First-principles data

Compound & Space group & Case & Theory & Electron mobility μe (full matrix elements) [cm²/(V s)] \\
\hline
rhombohedral aluminum carbide & R-3m & carriers: electrons & full matrix elements in PBEsol, on HSE06's bands & 290 \\
ZnHfN2 & P3m1 & carriers: electrons & full matrix elements in PBEsol, on HSE06's bands & 24 \\